MoSe2/WSe2/WSe2 van der Waals heterostructure (bottom/middle/top) in the AbA/BaB/AcA configuration, sites labeled bottom to top, uppercase for anions and lowercase for cations, strained to the same lattice parameter / rev-vdW-DF2 with spin-orbit coupling (remark: not checked against measurements) / share of the conduction band minimum on layer 2 from the bottom 43 % / share of the conduction band minimum on layer 3 from the bottom 11 %